First-principles data

Formula, Symmetry, Case, Functional, Remark, Result
CuMg2InSe4, I-42m, "light: 638, lifetime: 1, gap: HSE06, bands: semilocal", "a photovoltaic cell's simulation (drift-diffusion, with HSE06's gap and AMSET on r²SCAN's bands)", -, laser power converter efficiency at a wavelength of 638 nm 51.7 %; Voc (638 nm laser) 1.35 V; short-circuit responsivity under a 638 nm laser 501 mA/W; PV cell fill factor under monochromatic laser light at 638 nm 76 %
Ca2PbTe3, I4/mmm, -, "a photovoltaic cell's simulation (drift-diffusion, with HSE06's gap and AMSET on r²SCAN's bands)", -, laser power converter efficiency at a wavelength of 638 nm 24.6 %; PV cell fill factor under monochromatic laser light at 638 nm 77 %; short-circuit responsivity under a 638 nm laser 515 mA/W; Voc (638 nm laser) 0.62 V
Ba4As2Te, I-42d, "light: 638, lifetime: 1, gap: HSE06, bands: semilocal", "a photovoltaic cell's simulation (drift-diffusion, with HSE06's gap and AMSET on r²SCAN's bands)", -, laser power converter efficiency at a wavelength of 638 nm 47.8 %; Voc (638 nm laser) 1.21 V; short-circuit responsivity under a 638 nm laser 488 mA/W; PV cell fill factor under monochromatic laser light at 638 nm 81 %
BiCuP2Se6, R-3, -, "a photovoltaic cell's simulation (drift-diffusion, with HSE06's gap and AMSET on r²SCAN's bands)", -, laser power converter efficiency at a wavelength of 638 nm 12.2 %; PV cell fill factor under monochromatic laser light at 638 nm 62 %; short-circuit responsivity under a 638 nm laser 212 mA/W; Voc (638 nm laser) 0.92 V
LiBaMgSbTe, Pnma, "light: 638, lifetime: 1, gap: HSE06, bands: semilocal, shift: 0.44", "a photovoltaic cell's simulation (drift-diffusion from r²SCAN and HSE06, with an input set by hand)", with an input set by hand, laser power converter efficiency at a wavelength of 638 nm 0.40 %; Voc (638 nm laser) 1.01 V; short-circuit responsivity under a 638 nm laser 10 mA/W; PV cell fill factor under monochromatic laser light at 638 nm 46 %